Calculated properties

* added carbon atom in amorphous TaC, in one cell, at the highest saddle of the easiest endless path, with nearby atoms Ta 2.03, Ta 2.04, Ta 2.05, C 2.06, Ta 2.15 Å away, without zero-point energy: PBEsol on rescaled r2SCAN geometries (remark: not checked against measurements; exchange with the host's own atoms wasn't searched, and may be easier; for H in metallic glasses such barriers are mostly above the measured ones; a learned potential made the glass) E_a,perm per atom (diamond reference) 2.78 eV, activation barrier for diffusion 2.89 eV
* added helium atom in amorphous Ta2N, in one cell, at the highest saddle of the easiest endless path, with nearby atoms Ta 1.82, Ta 2.05, Ta 2.19 Å away, without zero-point energy: RPBE on rescaled r2SCAN geometries (remark: not checked against measurements; one hop may have a higher saddle; for H in metallic glasses such barriers are mostly above the measured ones; a learned potential made the glass) apparent activation energy of He permeation per atom, gas-phase reference 4.16 eV
* added chlorine atom in amorphous Ti42C17N41, mean over cells, without zero-point energy: RPBE on rescaled r2SCAN geometries (remark: not checked against measurements; the glass itself settled at a saddle, which makes this unsure; an unconverged hop may be higher; leaves out a cell with no converged saddle; for H in metallic glasses such barriers are mostly above the measured ones; a learned potential made the glass) activation energy Q_p for permeation from gaseous Cl2 on a per-atom basis 3.21 eV
* added chlorine atom in amorphous Ir45Ta55, in one cell, at the highest saddle of the easiest endless path, with nearby atoms Ta 2.33, Ta 2.36, Ta 2.38, Ta 2.46, Ir 2.51 Å away, without zero-point energy: RPBE on rescaled r2SCAN geometries (remark: not checked against measurements; an unconverged hop may be higher; for H in metallic glasses such barriers are mostly above the measured ones; a learned potential made the glass) activation energy Q_p for permeation from gaseous Cl2 on a per-atom basis 4.07 eV